Computed values

Crystal & Space group & Method & Density [g/cm³] & Energy above competing phases [meV/atom] & States at Fermi level [per eV per atom] \\
\hline
hexagonal TiWFe3Be & P6_3mc & GGA-PBEsol & 9.80 & 27 & 0.96 \\